First-principles data

HSE06 on r2SCAN geometries run on underdense amorphous InGaZnO4 of density 4.75 g/cm³, O atom (bonded to 1 In, 1 Ga and 1 Zn at 1.86 to 2.08 Å), pristine, quenched model 4 (remark: such values missed their lab check; a learned potential made the glass) finished: ¹⁷O quadrupole coupling constant (C_Q) = 5.00 MHz